Within PBE, Sc2Ga4YAlN8 (I-4m2, tetragonal) (remark: doubtful: it includes the strain energy of another functional's geometry) is found to have an energy of mixing ΔE_mix (reference states: ScGa2AlN4 and ScGa2YN4, both in space group P-42m) of 28.86 meV/atom.